Calculated properties

Crystal, Space group, Case, Method, Result, experimental value
orthorhombic cerium tin sulfide Ce2SnS5, No. 55, -, DFT (r2SCAN), density 5.23 g/cm³; energy above competing phases 10 meV/atom; cohesive energy 4.94 eV/atom; states at Fermi level 0.46 per eV per atom, -
Mg3Nb6O9F2, P-3m1, -, DFT (r2SCAN), density 5.57 g/cm³; energy above competing phases 96 meV/atom; cohesive energy 6.19 eV/atom; states at Fermi level 0.06 per eV per atom, -
tetragonal barium nickel fluoride Ba2NiF6, No. 139, -, r2SCAN+U, density 5.54 g/cm³, -
YNpMg2Ni8, R3m, -, DFT (r2SCAN), density 8.35 g/cm³; energy above competing phases -18 meV/atom; cohesive energy 4.40 eV/atom; states at Fermi level 0.65 per eV per atom, -
monoclinic gallium zirconium tin oxide Ga4Zr2SnO12, No. 12, -, DFT (r2SCAN), density 5.58 g/cm³; energy above competing phases 48 meV/atom; cohesive energy 5.69 eV/atom, -
rhombohedral radium uranium nitride RaUN2, No. 166, -, DFT (r2SCAN), density 10.93 g/cm³; energy above competing phases 100 meV/atom; cohesive energy 5.30 eV/atom; states at Fermi level 0.39 per eV per atom, -
tetragonal cesium nickel gallium selenide CsNi4Ga2Se2, No. 123, without spin polarization, DFT (PBE), density 6.63 g/cm³; cohesive energy 3.81 eV/atom; states at Fermi level 0.63 per eV per atom, -
trigonal Ag2MnTeO6, No. 163, -, r2SCAN+U, density 6.45 g/cm³; energy above competing phases -37 meV/atom, -
marcasite-type NiSb2, -, -, r2SCAN+rVV10, density 8.02 g/cm³; energy above competing phases -26 meV/atom; cohesive energy 3.71 eV/atom; states at Fermi level 0.44 per eV per atom, "density = 8 g/cm³ (nisbite, calculated from X-ray cell)"
hexagonal KPd3In2 intermetallic, No. 191, -, DFT (r2SCAN), density 7.63 g/cm³; energy above competing phases 30 meV/atom; cohesive energy 3.45 eV/atom; states at Fermi level 0.44 per eV per atom, -
trigonal TaSeS, No. 156, -, r2SCAN+D4, density 7.58 g/cm³; states at Fermi level 0.51 per eV per atom, -
MoTcP, P-62m, -, DFT (r2SCAN), density 9.00 g/cm³; energy above competing phases 71 meV/atom; cohesive energy 5.50 eV/atom; states at Fermi level 0.69 per eV per atom, -